At the PBEsol ΔSCF on r2SCAN+rVV10 geometries level, a surface Zr atom (bonded to 6 O, and to N of the adsorbate; 1.5 Å below the adsorbate-free surface's top heavy atom) beside the adsorbed product of the step O-Zr(C5H5)(NMe2)2* + H2O → O-Zr(C5H5)(NMe2)(OH)* + HNMe2 (earlier: ZrCp(NMe2)3 binds at O-H and loses NMe2 as HNMe2) on hydroxyl-covered monoclinic ZrO2(-111) with a bridging OH density of 4.5 × 10¹⁴ cm⁻² (0.75 nm⁻² coverage) (remark: its lab check passed, but had no case like this; the product may have lower forms; less sure for a transition metal in a compound) shows a zirconium 3d5/2 core-electron binding energy shift (ΔCEBE) from the same level in the substrate of -0.05 eV.